DFT results

Formula; System; Functional; Remark; Quadrupole coupling C_Q of ¹⁷O [MHz]
low-density a-InGaZnO4 model with ρ = 5.24 g·cm⁻³; "O atom (bonded to 1 In, 1 Ga and 2 Zn; 2.87 Å from the defect) at an O vacancy (charge +2; the missing O was bonded to 2 In and 2 Zn; nearest metals In at 2.4 Å, Zn at 2.4 Å, Zn at 2.5 Å, In at 2.7 Å and Ga at 3.4 Å)"; LAK on r²SCAN geometries; "such values missed their lab check; a learned potential made the glass"; 2.84